1. ordered LaPdZn0.5Hg0.5Ga2 (C222, #21): HISS+SOC (remark: doubtful: the cell and its end members may not have kept one structure) energy of mixing from LaPdZnGa2 and LaPdHgGa2 in the I-4m2 structure -3.109 meV/atom